Calculated properties

Formula, Symmetry, Case, Theory, Remark, Substitution energy [eV]
IrGe4, P3121, "Bi substituting for Ir, 1 in 6", PET-OMat-S (machine-learned potential), -, 3.26
HfNi2As2, P-3m1, "Pt substituting for Ni, 1 in 12", PBEsol, -, 0.32
L12 titanium trialuminide, -, "Zr substituting for Ti, substitution level 1/8", AM05, doubtful: it includes the strain energy of another functional's geometry, -0.29
HfRhAl, Pnma, "In substituting for Al, 1 in 8", PET-MAD-S 1.6 (machine-learned potential), -, 0.97
AuCu5Zn2, Pbam, "Ag substituting for Au, 1 in 4", r2SCAN, -, 0.55
Ta₃Al₂C, "P4₁32, cubic", "Sn substituting for Al, substitution level 1/8", PET-OMAD-S (machine-learned potential), -, 0.93
VMo₄, "R3̄m, rhombohedral", "Zr substituting for vanadium, substitution level 1/7", HSE06, doubtful, 0.76
Sr2SnO4, P42/ncm, "Te substituting for Sn, 1 in 4", HSE06, -, 3.53
Sc₆InGa, "P4/mmm, tetragonal", "Nb substituting for Sc (next to 4 In and 8 Sc), substitution level 1/24", HSE06, -, 0.51
HfMn₄In, "F4̄3m, cubic", "Ti substituting for Hf, substitution level 1/4", r2SCAN, doubtful, 0.10
Mg3CdZn2Te6, P1, "Sb substituting for Te (site 5 of 6), 1 in 24", SevenNet-0 (machine-learned potential), -, 1.08
rhombohedral BiAlO3, R3c, "Se substituting for Bi, 1 in 8", PET-OMat-S (machine-learned potential), -, 3.25